DFT results

Task: estimate the r2SCAN+rVV10 result for Cs2Ce2PaSe6 (C2/m).
Answer: Pa 5f orbital occupancy per atom 1.8, Pa 5f-band center vs. VBM (occupied states) -1.02 eV, Se 4p orbital occupancy per atom 4.7 and Se 4p-band center vs. VBM (occupied states) -2.89 eV

Q: What does r²SCAN give for Nb2CrRu (P4/mmm)?
A: The Nb 4d orbital occupancy per atom is 4.1, the centroid of the occupied Nb 4d PDOS (EF = 0) is -2.84 eV, the Cr 3d orbital occupancy per atom is 5.2, the centroid of the occupied Cr 3d PDOS (EF = 0) is -1.72 eV, the Ru 4d orbital occupancy per atom is 7.3 and the centroid of the occupied Ru 4d PDOS (EF = 0) is -3.25 eV.

Task: estimate the r²SCAN result for Ba2Pd4Ga3Sn (P-4m2).
Answer: Ba 5p orbital occupancy per atom 5.9, centroid of the occupied Ba 5p PDOS (EF = 0) -13.38 eV, Pd 4d orbital occupancy per atom 9.4, centroid of the occupied Pd 4d PDOS (EF = 0) -3.14 eV, Ga 4s orbital occupancy per atom 1.4 and centroid of the occupied Ga 4s PDOS (EF = 0) -6.14 eV

Task: estimate the r2SCAN+rVV10 result for Tl2AgZnBr5 (Cmc2_1).
Answer: Tl 6s orbital occupancy per atom 1.9, Tl 6s-band center vs. VBM (occupied states) -3.89 eV, Tl 6p orbital occupancy per atom 0.9, Ag 4d orbital occupancy per atom 9.9, Ag 4d-band center vs. VBM (occupied states) -2.26 eV and Zn 3d orbital occupancy per atom 10

Q: What does r²SCAN give for La3Pd2In9 (Immm)?
A: The La 5d orbital occupancy per atom is 2.1, the centroid of the occupied La 5d PDOS (EF = 0) is -2.11 eV, the La 4f orbital occupancy per atom is 0.1, the centroid of the occupied La 4f PDOS (EF = 0) is -1.57 eV, the Pd 4d orbital occupancy per atom is 9.3 and the centroid of the occupied Pd 4d PDOS (EF = 0) is -3.06 eV.

Task: estimate the r2SCAN+rVV10 result for CeSn2I8 (C2/m).
Answer: I 5p orbital occupancy per atom 5.2 and I 5p-band center vs. VBM (occupied states) -1.59 eV

Task: estimate the r²SCAN result for LaAg4In2 (I4/mmm).
Answer: In 5s orbital occupancy per atom 1.2, centroid of the occupied In 5s PDOS (EF = 0) -6.32 eV, In 5p orbital occupancy per atom 2.5 and centroid of the occupied In 5p PDOS (EF = 0) -3.22 eV

Task: estimate the r²SCAN result for BaCu3Ga2 (Cmcm).
Answer: Ba 5p orbital occupancy per atom 6.0, centroid of the occupied Ba 5p PDOS (EF = 0) -13.76 eV, Cu 3d orbital occupancy per atom 9.7, centroid of the occupied Cu 3d PDOS (EF = 0) -3.17 eV, Ga 4s orbital occupancy per atom 1.3 and centroid of the occupied Ga 4s PDOS (EF = 0) -6.84 eV

Q: What does r2SCAN+rVV10 give for CsReBr6 (C2/c)?
A: The Cs 5p orbital occupancy per atom is 6.0, the centroid of the occupied Cs 5p PDOS (EF = 0) is -7.12 eV, the Re 5d orbital occupancy per atom is 5.1, the centroid of the occupied Re 5d PDOS (EF = 0) is -3.34 eV, the Br 4p orbital occupancy per atom is 5.3 and the centroid of the occupied Br 4p PDOS (EF = 0) is -2.25 eV.

Q: What does r2SCAN+rVV10 give for ZrI2Br (Cmcm)?
A: The Zr 4d orbital occupancy per atom is 2.8, the centroid of the occupied Zr 4d PDOS (EF = 0) is -3.90 eV, the I 5p orbital occupancy per atom is 5.2, the centroid of the occupied I 5p PDOS (EF = 0) is -4.02 eV, the Br 4p orbital occupancy per atom is 5.3 and the centroid of the occupied Br 4p PDOS (EF = 0) is -4.92 eV.

Q: What does r2SCAN+rVV10 give for Sr8Sb5I (I-4)?
A: The Sb 5s orbital occupancy per atom is 1.8, the Sb 5s-band center vs. VBM (occupied states) is -8.10 eV, the Sb 5p orbital occupancy per atom is 5.0, the Sb 5p-band center vs. VBM (occupied states) is -1.22 eV, the I 5p orbital occupancy per atom is 5.7 and the I 5p-band center vs. VBM (occupied states) is -4.69 eV.

Q: What does r²SCAN give for defect chalcopyrite zinc gallium selenide (I-4)?
A: The Zn 3d orbital occupancy per atom is 10, the Zn 3d-band center vs. VBM (occupied states) is -6.36 eV, the Ga 4s orbital occupancy per atom is 1.0, the Ga 4s-band center vs. VBM (occupied states) is -7.01 eV, the Ga 4p orbital occupancy per atom is 1.7 and the Se 4p orbital occupancy per atom is 4.6.

Task: estimate the r2SCAN+U result for MnGa2MoO6 (C2/c).
Answer: Mn 3d orbital occupancy per atom 5.2, Mn 3d-band center vs. VBM (occupied states) -2.36 eV, Ga 4s orbital occupancy per atom 0.5, Ga 4s-band center vs. VBM (occupied states) -7.21 eV, Ga 4p orbital occupancy per atom 0.7 and Ga 4p-band center vs. VBM (occupied states) -5.11 eV

Task: estimate the r2SCAN+U result for Cs2CuFe3F12 (P-1).
Answer: Cs 5p orbital occupancy per atom 6.0, Cs 5p-band center vs. VBM (occupied states) -8.14 eV, Cu 3d orbital occupancy per atom 9.1, Cu 3d-band center vs. VBM (occupied states) -3.01 eV, Fe 3d orbital occupancy per atom 5.7 and Fe 3d-band center vs. VBM (occupied states) -6.37 eV

Task: estimate the r²SCAN result for Ca2Ru2Si2C (C2/m).
Answer: Ru 4d orbital occupancy per atom 7.5, centroid of the occupied Ru 4d PDOS (EF = 0) -3.10 eV, Si 3p orbital occupancy per atom 3.1, centroid of the occupied Si 3p PDOS (EF = 0) -3.08 eV, C 2p orbital occupancy per atom 3.2 and centroid of the occupied C 2p PDOS (EF = 0) -4.16 eV

Q: What does r2SCAN+rVV10 give for PtAu3Bi6 (P2_1/c)?
A: The Pt 5d orbital occupancy per atom is 9.0, the centroid of the occupied Pt 5d PDOS (EF = 0) is -3.52 eV, the Au 5d orbital occupancy per atom is 9.7, the centroid of the occupied Au 5d PDOS (EF = 0) is -4.77 eV, the Bi 6s orbital occupancy per atom is 1.9 and the centroid of the occupied Bi 6s PDOS (EF = 0) is -10.99 eV.

Task: estimate the r2SCAN+rVV10 result for AgGa5Te8 (P-42m).
Answer: Ag 4d orbital occupancy per atom 9.9, Ag 4d-band center vs. VBM (occupied states) -3.98 eV, Ga 4s orbital occupancy per atom 1.2, Ga 4s-band center vs. VBM (occupied states) -7.44 eV, Ga 4p orbital occupancy per atom 1.9 and Te 5s orbital occupancy per atom 1.7

Task: estimate the r²SCAN result for La4Pd12In (Im-3m).
Answer: La 5d orbital occupancy per atom 2.0, centroid of the occupied La 5d PDOS (EF = 0) -3.20 eV, La 4f orbital occupancy per atom 0.2, centroid of the occupied La 4f PDOS (EF = 0) -2.74 eV, Pd 4d orbital occupancy per atom 9.3 and centroid of the occupied Pd 4d PDOS (EF = 0) -3.17 eV

Q: What does r²SCAN give for monticellite (calcium magnesium orthosilicate) (Pnma)?
A: The Si 3p orbital occupancy per atom is 0.9, the Si 3p-band center vs. VBM (occupied states) is -3.42 eV, the O 2p orbital occupancy per atom is 5.3 and the O 2p-band center vs. VBM (occupied states) is -1.84 eV.

Task: estimate the r²SCAN result for Ba3ZnGa3 (C2/m).
Answer: Ba 5p orbital occupancy per atom 5.9, centroid of the occupied Ba 5p PDOS (EF = 0) -14.02 eV, Zn 3d orbital occupancy per atom 10, centroid of the occupied Zn 3d PDOS (EF = 0) -7.17 eV, Ga 4s orbital occupancy per atom 1.5 and centroid of the occupied Ga 4s PDOS (EF = 0) -5.61 eV

Task: estimate the r²SCAN result for Ti4Ta4Mo3 (C2/m).
Answer: Ti 3d orbital occupancy per atom 2.9, centroid of the occupied Ti 3d PDOS (EF = 0) -1.48 eV, Ta 5d orbital occupancy per atom 4.0, centroid of the occupied Ta 5d PDOS (EF = 0) -1.95 eV, Mo 4d orbital occupancy per atom 5.4 and centroid of the occupied Mo 4d PDOS (EF = 0) -2.01 eV

Q: What does r2SCAN+rVV10 give for C13H13Cl2CuN3OS (P-1)?
A: The N 2p orbital occupancy per atom is 3.4, the N 2p-band center vs. VBM (occupied states) is -6.10 eV, the H 1s orbital occupancy per atom is 0.6, the H 1s-band center vs. VBM (occupied states) is -6.39 eV, the Cu 3d orbital occupancy per atom is 9.3 and the Cu 3d-band center vs. VBM (occupied states) is -2.67 eV.

Task: estimate the r²SCAN result for Tl2AuF8 (C2/m).
Answer: F 2p orbital occupancy per atom 5.6 and F 2p-band center vs. VBM (occupied states) -3.85 eV

Task: estimate the r²SCAN result for GdYb3V4O16 (C222).
Answer: Yb 4f orbital occupancy per atom 13, Yb 4f-band center vs. VBM (occupied states) -1.31 eV, V 3d orbital occupancy per atom 2.9, V 3d-band center vs. VBM (occupied states) -3.25 eV, O 2p orbital occupancy per atom 4.8 and O 2p-band center vs. VBM (occupied states) -2.19 eV